Simulation summary

Crystal  Space group  Case  Functional  Remark  Result
MnCrRhCo  P4/nmm  (1,1) superlattice  rSCAN  -  density of states N(E) averaged over approximately E_F ± 0.4 eV 0.748 states/eV per atom; spin polarization near E_F 65.29 %; maximum local spin moment 3.614 Bohr magnetons
PbSiSn2  R3m  -  LDA  -  density of states N(E) averaged over approximately E_F ± 0.4 eV 0.174 states/eV per atom
LiSbS2  P4/mmm  -  MACE-MPA-0 (machine-learned potential)  -  volume per atom 20 Å^3/atom
InGaS2  -  sheet, two layers, parallel, S over a hollow  PBE+D3  doubtful  VBM depth below vacuum 5.7 eV